First-principles data

r2SCAN+rVV10 run on Si2Cl6/In0.5Ga0.5As(110), clean surface, adsorbed without dissociation, 0.69/nm² (remark: the alloy is an ordered stand-in; at best metastable, as a reacted form is lower in r2SCAN+rVV10) finished: minimum Cl-In distance between adsorbate Cl and surface In = 2.80 Å, minimum Cl-Ga distance between adsorbate Cl and surface Ga = 2.63 Å, minimum Si-As distance between adsorbate Si and surface As = 2.37 Å, largest Δr(Si–Cl) upon adsorption = 0.297 Å, largest Si-Si bond length change, adsorbed minus free molecule = 0.099 Å